According to r2SCAN, the (11-20) surface plane of Ba2AuSi [R3m, no. 160] (film 8.9 angstroms in thickness) has a DOS within ~0.2 eV of EF of 0.593 states/eV per atom.

At the r2SCAN+rVV10 level, the (100) surface of SrCo2Ga5 [Immm] (9.9 Å film) shows a DOS within ~0.2 eV of EF of 0.648 states/eV per atom.

According to HSE06, the (110) surface of TiV2Cr [P4/mmm] (6.2 Å film) has a DOS within ~0.2 eV of EF of 0.727 states/eV per atom.

At the PBEsol level, a film, in (10-10) orientation, of Co3AuSn2 (~11 Å thick, indexed on the ordered crystal's axes) shows a DOS within ~0.2 eV of EF of 0.931 states/eV per atom, a spin polarization near the Fermi level of -40.42 % and a largest local magnetic moment (spin contribution) of 1.390 μB.